We ran HSE06 on r2SCAN geometries on an In atom (bonded to 5 O; 3.98 Å from the defect) at an O vacancy holding one H (charge -1; as H on metal; the missing O was bonded to 2 In, 1 Ga and 1 Zn; nearest metals In at 1.3 Å, In at 2.1 Å, Ga at 2.3 Å, Zn at 2.7 Å and Ga at 3.4 Å) in InGaZnO4 quenched into the amorphous state at 3 K ps⁻¹ (remark: such values missed their lab check, which had only other elements; a learned potential made the glass; metals trap two of the electrons, and in HSE06 such forms are almost never as stable as charge +1) and found that its quadrupole coupling C_Q of ¹¹⁵In is 382 MHz.

We ran r2SCAN on an In atom (bonded to 6 O; 3.23 Å from the defect) at an O vacancy holding one H (charge -1; as H on metal; the missing O was bonded to 4 In; nearest metals Ga at 1.7 Å, In at 1.7 Å, In at 1.8 Å, In at 3.2 Å and Zn at 3.6 Å) in amorphous In-Ga-Zn oxide (In:Ga:Zn = 4:1:1) (remark: such values missed their lab check, which had only other elements; a learned potential made the glass; it may ionize in a larger cell; metals trap two of the electrons, and in HSE06 such forms are almost never as stable as charge +1) and found that its quadrupole coupling C_Q of ¹¹⁵In is -184 MHz and its field-gradient asymmetry η is 0.40.

We ran HSE06 on r2SCAN geometries on an In atom (bonded to 5 O; to 6 O without the defect; 2.51 Å from the defect) at an O vacancy (charge +2; the missing O was bonded to 4 In; nearest metals In at 2.2 Å, In at 2.5 Å, In at 2.6 Å, In at 2.6 Å and In at 3.7 Å) in amorphous In-Ga-Zn oxide (In:Ga:Zn = 10:1:1) (remark: such values missed their lab check, which had only other elements; a learned potential made the glass) and found that its quadrupole coupling C_Q of ¹¹⁵In is 188 MHz.

When an In atom (bonded to 6 O; 2.91 Å from the defect) at interstitial H (charge +1; as a hydroxyl; nearest metals Zn at 2.3 Å, Zn at 2.5 Å, In at 2.5 Å, In at 2.7 Å and In at 2.9 Å) in amorphous In-Ga-Zn oxide (In:Ga:Zn = 5:1:6) is calculated with r2SCAN (remark: such values missed their lab check, which had only other elements; a learned potential made the glass), the quadrupole coupling C_Q of ¹¹⁵In is 150 MHz and the field-gradient asymmetry η is 0.39.

When an In atom (bonded to 5 O; to 6 O without the defect; 2.54 Å from the defect) at an O vacancy (charge +2; the missing O was bonded to 4 In; nearest metals In at 2.3 Å, In at 2.5 Å, In at 2.5 Å, In at 2.6 Å and In at 3.1 Å) in amorphous In2O3 is calculated with LAK on r2SCAN geometries (remark: such values missed their lab check, which had only other elements; a learned potential made the glass), the quadrupole coupling C_Q of ¹¹⁵In is 207 MHz.

When an In atom (bonded to 5 O; 2.80 Å from the defect) at interstitial H (charge -1; as a hydroxyl; nearest metals Ga at 2.4 Å, In at 2.7 Å, In at 2.8 Å, In at 2.8 Å and In at 3.2 Å) in amorphous indium gallium oxide with an atomic In:Ga ratio of 2:1 is calculated with HSE06 on r2SCAN geometries (remark: such values missed their lab check, which had only other elements; a learned potential made the glass; it may ionize in a larger cell; metals trap two of the electrons, and in HSE06 such forms are almost never as stable as charge +1), the quadrupole coupling C_Q of ¹¹⁵In is -132 MHz.

When an In atom (neighbours O at 2.08, 2.09, 2.12, 2.14, 2.26 and 2.27 Å; nearest metal In at 3.13 Å; 2.58 Å from the defect) at interstitial H (charge +1; as a hydroxyl; nearest metals In at 2.4 Å, In at 2.6 Å, In at 2.8 Å, In at 2.9 Å and In at 3.4 Å) in amorphous In-Ga-Zn oxide (In:Ga:Zn = 3:1:2) is calculated with r2SCAN (remark: such values missed their lab check, which had only other elements; a learned potential made the glass), the quadrupole coupling C_Q of ¹¹⁵In is 141 MHz and the field-gradient asymmetry η is 0.48.

When an In atom (with a share of the trapped electrons; neighbours O at 2.07, 2.10 and 2.30 Å; nearest metal In at 2.78 Å; 3.05 Å from the defect) at an O vacancy holding one H (charge -1; as H on metal; the missing O was bonded to 3 In and 1 Zn; nearest metals Zn at 1.9 Å, In at 2.2 Å, In at 2.6 Å, In at 3.1 Å and Zn at 3.7 Å) in amorphous oxide with a metal composition of In:Ga:Zn = 1:1:2 is calculated with r2SCAN (remark: such values missed their lab check, which had only other elements; a learned potential made the glass; metals trap two of the electrons, and in HSE06 such forms are almost never as stable as charge +1; includes a lasting rearrangement of the glass), the quadrupole coupling C_Q of ¹¹⁵In is -459 MHz and the field-gradient asymmetry η is 0.74.

When an In atom (bonded to 5 O; 3.83 Å from the defect) at interstitial H (charge -1; as H on metal; nearest metals Zn at 1.6 Å, In at 1.9 Å, In at 2.4 Å, In at 3.1 Å and In at 3.2 Å) in amorphous oxide with a metal composition of In:Ga:Zn = 4:2:3 is calculated with HSE06 on r2SCAN geometries (remark: such values missed their lab check, which had only other elements; a learned potential made the glass; usually not the lowest form at this charge; includes a lasting rearrangement of the glass), the quadrupole coupling C_Q of ¹¹⁵In is 130 MHz.

We ran HSE06 on r2SCAN geometries on an In atom (bonded to 5 O; to 6 O without the defect; 3.88 Å from the defect) at an O vacancy holding two H (charge 0; as two H on metals; the missing O was bonded to 3 In and 1 Zn; nearest metals In at 1.9 Å, In at 2.5 Å, In at 2.5 Å, Zn at 2.6 Å and In at 3.6 Å) in amorphous In-Ga-Zn oxide (In:Ga:Zn = 5:1:3) (remark: such values missed their lab check, which had only other elements; a learned potential made the glass) and found that its quadrupole coupling C_Q of ¹¹⁵In is -340 MHz.

We ran LAK on r2SCAN geometries on an In atom (bonded to 5 O and 1 H; to 6 O without the defect; 2.09 Å from the defect) at an O vacancy holding two H (charge 0; as two H on metals; the missing O was bonded to 4 In; nearest metals In at 1.9 Å, In at 2.4 Å, In at 2.6 Å, In at 3.5 Å and In at 3.6 Å) in amorphous oxide with a metal composition of In:Ga:Zn = 2:1:1 (remark: such values missed their lab check, which had only other elements; a learned potential made the glass; includes a lasting rearrangement of the glass) and found that its quadrupole coupling C_Q of ¹¹⁵In is -291 MHz.

We ran HSE06 on r2SCAN geometries on an In atom (bonded to 5 O; 3.22 Å from the defect) at an O vacancy holding two H (charge 0; as two H on metals; the missing O was bonded to 4 In; nearest metals In at 2.3 Å, In at 2.6 Å, In at 2.6 Å, In at 2.8 Å and Zn at 3.0 Å) in amorphous In-Zn oxide (In:Zn = 1:2) (remark: such values missed their lab check, which had only other elements; a learned potential made the glass) and found that its quadrupole coupling C_Q of ¹¹⁵In is -301 MHz.